When monoclinic SnSi3CGe3 in #6 is calculated with DFT (PBEsol) (remark: doubtful: the cell and its end members may not have kept one structure), the energy of mixing ΔE_mix (reference states: Si4CGe3 and Sn4CGe3, both in space group Amm2) is 18.78 meV/atom.

When orthorhombic Sn2Si2CGe3 in #38 is calculated with DFT (PBEsol) (remark: doubtful: the cell and its end members may not have kept one structure), the energy of mixing ΔE_mix (reference states: Si4CGe3 and Sn4CGe3, both in space group Amm2) is 6.053 meV/atom.